{"formula": "amorphous phase of In-Ga-Zn-O with 1:3:6 cation stoichiometry", "case": "O atom (bonded to 1 In, 1 Ga and 2 Zn; 2.60 Å from the defect) at an O vacancy (charge +2; the missing O was bonded to 1 In and 3 Zn; nearest metals Zn at 2.0 Å, Zn at 2.0 Å, In at 2.4 Å, Zn at 2.5 Å and Zn at 2.9 Å)", "xc": "r²SCAN", "remark": "such values missed their lab check; a learned potential made the glass", "¹⁷O quadrupolar coupling constant C_Q [MHz]": -2.14, "η (EFG)": 0.30}
{"formula": "In-Zn-O in the amorphous phase (In:Zn at. ratio 1:3)", "case": "O atom (bonded to 2 In and 2 Zn at 1.97 to 2.27 Å), defect-free quenched configuration #5", "xc": "r2SCAN with semicore states", "remark": "such values missed their lab check; a learned potential made the glass", "¹⁷O quadrupolar coupling constant C_Q [MHz]": -2.46}
{"formula": "amorphous phase of In-Ga-Zn-O with 2:1:1 cation stoichiometry", "case": "O atom (bonded to 2 In, 1 Ga and 1 Zn; 3.88 Å from the defect) at interstitial H (charge -1; as H on metal; nearest metals In at 1.8 Å, Ga at 1.9 Å, Ga at 2.7 Å, Ga at 3.2 Å and In at 3.2 Å)", "xc": "r²SCAN", "remark": "such values missed their lab check; a learned potential made the glass; the structure isn't a minimum in HSE06; usually not the lowest form at this charge; includes a lasting rearrangement of the glass", "¹⁷O quadrupolar coupling constant C_Q [MHz]": 2.41, "η (EFG)": 0.09}
{"formula": "In-Ga-O in the amorphous phase (In:Ga at. ratio 1:2)", "case": "O atom (bonded to 1 In and 2 Ga; 3.38 Å from the defect) at interstitial H (charge -1; as H on metal; nearest metals In at 1.8 Å, In at 1.9 Å, Ga at 2.6 Å, Ga at 3.0 Å and Ga at 3.1 Å)", "xc": "HSE06 on r2SCAN geometries", "remark": "such values missed their lab check; a learned potential made the glass; usually not the lowest form at this charge; includes a lasting rearrangement of the glass", "¹⁷O quadrupolar coupling constant C_Q [MHz]": 5.15}
{"formula": "amorphous Ga2O3", "case": "O atom (bonded to 3 Ga at 1.83 to 1.92 Å) (the lower in coupling of 2 such), defect-free, quenched sample 5", "xc": "LAK on r2SCAN geometries", "remark": "such values missed their lab check; a learned potential made the glass", "¹⁷O quadrupolar coupling constant C_Q [MHz]": 5.85}
{"formula": "In-Ga-O in the amorphous phase (In:Ga at. ratio 1:1)", "case": "O atom (bonded to 2 In and 1 Ga; 2.87 Å from the defect) at an O vacancy with one H 2.6 Å away (charge -1; as H on metal; the missing O was bonded to 2 In and 1 Ga; the metals nearest to the vacant site are Ga at 1.6 Å, In at 1.9 Å, In at 2.0 Å, Ga at 3.6 Å and In at 3.7 Å)", "xc": "HSE06 on r2SCAN geometries", "remark": "such values missed their lab check; a learned potential made the glass; metals trap two of the electrons, and in HSE06 such forms are almost never as stable as charge +1", "¹⁷O quadrupolar coupling constant C_Q [MHz]": 4.88}
{"formula": "amorphous In-Ga-Zn oxide (In:Ga:Zn = 1:3:2)", "case": "O atom (bonded to 1 In, 2 Ga and 1 Zn; 3.41 Å from the defect) at interstitial H (charge +1; as a hydroxyl; nearest metals Ga at 2.4 Å, Zn at 2.6 Å, Ga at 2.7 Å, Ga at 2.9 Å and Zn at 3.0 Å)", "xc": "HSE06 on r2SCAN geometries", "remark": "such values missed their lab check; a learned potential made the glass", "¹⁷O quadrupolar coupling constant C_Q [MHz]": 3.16}
{"formula": "amorphous In-Ga-Zn oxide (In:Ga:Zn = 1:1:2)", "case": "O atom (neighbours Zn at 2.03 Å (which has 4 O), In at 2.11 Å (6 O), Ga at 2.15 Å (5 O), In at 2.31 Å (4 O), Zn at 2.45 Å (5 O); 3.26 Å from the defect) at an O vacancy holding one H (charge -1; as H on metal; the missing O was bonded to 1 In, 1 Ga and 2 Zn; nearest metals In at 2.0 Å, Zn at 2.0 Å, Zn at 2.1 Å, Ga at 2.2 Å and Zn at 3.4 Å)", "xc": "HSE06 on r2SCAN geometries", "remark": "such values missed their lab check; a learned potential made the glass; metals trap two of the electrons, and in HSE06 such forms are almost never as stable as charge +1", "¹⁷O quadrupolar coupling constant C_Q [MHz]": 3.01, "η (EFG)": 0.36}
{"formula": "amorphous phase of In-Ga-Zn-O with 2:1:3 cation stoichiometry", "case": "O atom (bonded to 1 In, 1 Ga and 2 Zn; 3.73 Å from the defect) at interstitial H (charge -1; as a hydroxyl; nearest metals In at 2.3 Å, In at 2.5 Å, Zn at 2.5 Å, Zn at 2.6 Å and Zn at 2.7 Å)", "xc": "HSE06 on r2SCAN geometries", "remark": "such values missed their lab check; a learned potential made the glass; metals trap two of the electrons, and in HSE06 such forms are almost never as stable as charge +1; the sign means little, as η is near 1", "¹⁷O quadrupolar coupling constant C_Q [MHz]": -2.34}
{"formula": "In-Ga-O in the amorphous phase (In:Ga at. ratio 2:1)", "case": "O atom (bonded to 3 In and 1 Ga; 2.35 Å from the defect) at an O vacancy (charge +2; the missing O was bonded to 2 In and 2 Ga; nearest metals In at 2.1 Å, Ga at 2.2 Å, In at 2.2 Å, Ga at 2.5 Å and Ga at 3.7 Å)", "xc": "r²SCAN", "remark": "such values missed their lab check; a learned potential made the glass", "¹⁷O quadrupolar coupling constant C_Q [MHz]": 3.88, "η (EFG)": 0.54}
{"formula": "amorphous phase of In-Ga-Zn-O with 5:1:6 cation stoichiometry", "case": "O atom (bonded to 2 In and 2 Zn; 3.69 Å from the defect) at an O vacancy holding one H (charge -1; as H on metal; the missing O was bonded to 3 In and 1 Ga; nearest metals In at 2.2 Å, In at 2.6 Å, Ga at 2.7 Å, In at 2.8 Å and In at 3.3 Å)", "xc": "r²SCAN", "remark": "such values missed their lab check; a learned potential made the glass; it may ionize in a larger cell; metals trap two of the electrons, and in HSE06 such forms are almost never as stable as charge +1", "¹⁷O quadrupolar coupling constant C_Q [MHz]": 1.57, "η (EFG)": 0.55}
{"formula": "amorphous phase of In-Ga-Zn-O with 3:2:1 cation stoichiometry", "case": "O atom (bonded to 2 In, 1 Ga and 1 Zn at 1.86 to 2.23 Å), defect-free quenched configuration #4", "xc": "r2SCAN with semicore states", "remark": "such values missed their lab check; a learned potential made the glass", "¹⁷O quadrupolar coupling constant C_Q [MHz]": -2.07}